Computed values

Calculations on interstitial Si near the interface of SiO2 on Si3N4 (6.6 Å into the amorphous Si3N4 from interface 2, bonded to 4 N at charge +4, bonded to 1 H + 2 N + 1 Si at charge -2) with HSE06 (remark: one site in one model; shallow levels aren't counted; includes a wider rearrangement of the stack; the defect moves or rebonds away from this site) yield a stable charge with the Fermi level at the VBM of amorphous Si3N4 of 4 e and a stable charge with the Fermi level at the CBM of amorphous Si3N4 of -2 e.